amorphous 5:1:3 indium-gallium-zinc oxide, O atom (bonded to 1 In, 1 Ga and 2 Zn; 3.75 Å from the defect) at interstitial H (charge -1; as a hydroxyl; nearest metals Ga at 2.4 Å, Ga at 2.6 Å, Zn at 2.6 Å, In at 2.7 Å and In at 2.8 Å); r2SCAN (remark: such values missed their lab check; a learned potential made the glass; it may ionize in a larger cell; metals trap two of the electrons, and in HSE06 such forms are almost never as stable as charge +1; includes a lasting rearrangement of the glass); electric quadrupole coupling constant C_Q of the O-17 nucleus -2.49 MHz; electric-field-gradient (EFG) asymmetry η 0.51
pristine copper (100) substrate, intact adsorbed pyridine, coverage 0.99 per nm²; r2SCAN on r2SCAN+rVV10 geometries; surface work function in the presence of the adsorbate 3.81 eV